Computed values

WC run on YAl2N3 in Cmc21 finished: calculated energy band gap = 2.1 eV
PET-MAD-S 1.6 (machine-learned potential) run on Hf3Sb in Pm-3n finished: modulus of rigidity (Hill average) = 53.21 GPa, Young's modulus E in the Hill approximation = 138.4 GPa, elastic stiffness c11 = 224.8 GPa, elastic stiffness c12 = 60.96 GPa, elastic stiffness c44 = 39.58 GPa, isotropic Poisson ratio (VRH) = 0.300